PBE0-D3(BJ)/SMD//B3LYP-D4 with no outer waters and a literature proton hydration energy predicts that the acid dissociation [Co(H2O)6]²⁺ ⇌ [Co(OH)(H2O)5]⁺ + H⁺ in water (remark: the same calculation in ωB97M-V/SMD missed its lab check; the method's mean absolute error on like measurements is 4.1 log units) has a pKa at 25 °C of 10.7.

HSE06-D3(BJ)//r²SCAN+rVV10 gives the ligand transfer O* + NbF5 → O-NbF4* + F*, which hands F to a top Hf atom (originally bonded to 5 O) on bare amorphous HfO2 (1.19 nm² cell) (remark: not checked against measurements; a higher saddle may lie on the way; a ligand has nearly transferred in the adsorbed state; one patch of a glass that a learned potential made) an activation barrier (from the adsorbed state) of 0.33 eV.

RPBE + Boltzmann transport predicts that YRu2Si2 (I4/mmm) (remark: the same calculation in r2SCAN missed its lab check) has a phonon-limited resistivity at 295 K (along a) of 20.0 μΩ cm, a phonon-limited resistivity at 295 K (along c) of 11.7 μΩ cm and a phonon-limited resistivity at 295 K (averaged over directions) of 16.2 μΩ cm.

ωB97M(2)//PBE0-D3(BJ) gives the gas-phase reaction CH3N(CH3)CH2CHNCH3 → CH3N(CH3)CH2CHN + CH3 (remark: not checked against measurements) a reaction enthalpy at 298 K of 315.8 kJ/mol.

r2SCAN meta-GGA gives germanium (Ge) (Fd-3m) (pulled along [111] under a steady isostatic pressure of 8 GPa, otherwise free to deform, stress and strain zeroed after pressurization) a transverse strain (perpendicular to the load and to [1-10], at 15% tensile strain) of -2.3 %, a transverse strain (perpendicular to the load and to [1-10], at 17.5% tensile strain) of -2.9 %, a transverse strain (perpendicular to the load and to [1-10], at 20% tensile strain) of -3.4 %, a transverse strain (perpendicular to the load and to [1-10], at 22.5% tensile strain) of -3.9 % and a transverse strain (perpendicular to the load and to [1-10], at 25% tensile strain) of -4.7 %.

LAK on r²SCAN geometries predicts that an O atom (of a hydroxyl; neighbours Zn at 2.00 Å (which has 4 O), In at 2.21 Å (5 O), In at 2.27 Å (6 O); H at 0.971 Å; 0.97 Å from the defect) at interstitial H (charge +1; as a hydroxyl; nearest metals Zn at 2.2 Å, Ga at 2.5 Å, In at 2.6 Å, In at 2.9 Å and In at 2.9 Å) in amorphous InGaZnO_x (In/Ga/Zn molar ratio 3/1/2) (remark: such values missed their lab check; a learned potential made the glass) has a quadrupole coupling C_Q of ¹⁷O of -6.86 MHz and a field-gradient asymmetry η of 0.09.

B3LYP-D4/C-PCM predicts that the aqueous cleavage of the Si-O bond of Si(OSi(OH)3)2(OH)-OSi(OH)3 (a cluster model of SiO2) by acid hydrolysis with H3O⁺ (associative pathway, 3 additional explicit waters, etchant concentration 1 mol/L) (remark: this method missed its lab check; probably too high, as the hydronium must stay beside the bond) has a Gibbs energy rise at 25 °C (between the two points that set ωB97M-V's barrier) of 89.5 kJ/mol.

r²SCAN+rVV10 predicts that polar orthorhombic (Pca21) HfO2 with Ce on 6.25% of the cation sites ((001) film at -3% biaxial strain, one quasi-random Hf30Ce2O64 cell) has a mean Born effective charge of Ce of 5.51 e, a mean Born effective charge of Hf of 5.24 e and a mean Born effective charge of O of -2.63 e.

PBEsol on r²SCAN+rVV10 geometries predicts that a cubic MgO (110) slab model (rock salt, Fm-3m, 10 cation layers, no substrate) (2 × (NH in place of O) per 50 Å² on each face, 2×2 supercell) (remark: not checked against measurements; sensitive to the arrangement of H) has a magnitude of the difference between its faces' vacuum levels of 0.21 eV.

r²SCAN on r²SCAN+rVV10 geometries gives an In atom (bonded to 3 C, and to O of the surface) of intact adsorbed InMe3 on (0001)-oriented α-Al2O3 with its surface hydroxylated to 15.3 bridging OH per nm² (θ = 0.73 nm⁻²) a Bader charge of In (ground state) of 1.29 e, a Bader charge of In (with the core hole, counting its charge) of 1.65 e and an adsorbate's gain of Bader electrons with the core hole (which overstates the charge transfer) of 0.13.

harmonic transition-state theory on RPBE//rev-vdW-DF2 gives the reaction Ru(CH3CH)Cp(CO)2* → RuCp(CO)2* + CH3CH* on Ru(10-15) a log10 of the forward rate constant in s⁻¹ (200 °C) of 12.4, a log10 of the forward rate constant in s⁻¹ (300 °C) of 12.5, a log10 of the forward rate constant in s⁻¹ (400 °C) of 12.5 and a log10 of the backward rate constant in s⁻¹ (300 °C, per site at unit coverages) of -4.6.

r²SCAN+rVV10 gives a shorted capacitor of wurtzite Al0.67Sc0.33N (0001) between Ti-ended TiN(111) electrodes (8 cation planes thick, ordered alloy with zigzag chains of the rarer cation, rock-salt TiN strained to fit the film, abrupt single-domain model, with 1 N added for each outermost cation at its top interface, polarized away from the top interface) (remark: not checked against measurements; the electrode is strained by up to 5.6%; an electrode reconstructed) an out-of-plane electric field in the film (negative if it opposes the polarization) of -2.6 MV/cm.

r²SCAN+rVV10 predicts that O-deficient orthorhombic Pca2_1 Hf0.75Zr0.25O2 with uncompensated vacancies on 1.56% of the O sites (stress-free, single Hf24Zr8O63 special quasirandom structure, collective polarization reversal through the Pbcm intermediate with oxygen crossing the cation planes) has a volume per cation site (at the transition state) of 32.27 Å³ and a calculated band gap (at the transition state) of 2.27 eV.

HSE06 on r²SCAN geometries gives an O atom (bonded to 1 In, 1 Ga and 2 Zn; 3.80 Å from the defect) at an O vacancy holding one H (charge -1; as H on metal; the missing O was bonded to 1 Ga and 2 Zn; nearest metals Zn at 1.6 Å, Zn at 1.9 Å, Ga at 2.0 Å, Zn at 2.9 Å and Ga at 3.3 Å) in amorphous In-Ga-Zn oxide (In:Ga:Zn = 1:1:2) (remark: such values missed their lab check; a learned potential made the glass; it may ionize in a larger cell; metals trap two of the electrons, and in HSE06 such forms are almost never as stable as charge +1) a quadrupole coupling C_Q of ¹⁷O of 3.88 MHz.

PBE0-D3(BJ)//ωB97X-D3(BJ) predicts that the gas-phase dissociative ionization e⁻ + ZnMe(dmae) → ZnMe + dmae⁺ (rearranged) + 2 e⁻ (dmae: 2-dimethylaminoethoxo) (remark: not checked against measurements) has a thermochemical threshold energy at 0 K of 8.98 eV.

HSE06 hybrid DFT gives Mg on Sn's site in rutile SnO2 (P42/mnm) (charge 0, spin 1, about C2v symmetry, nucleus: Sn with 6 O at 2.01 to 2.15 Å, 2.15 Å from the atom with the most spin, mean of 2 alike) a net spin on the atom (in its Voronoi cell) of -0.006 electrons, a net s spin on the atom (in its PAW sphere) of -0.004 electrons, a net p spin on the atom (in its PAW sphere) of -0.007 electrons, a net d spin on the atom (in its PAW sphere) of -0.002 electrons and a net f spin on the atom (in its PAW sphere) of 0.001 electrons.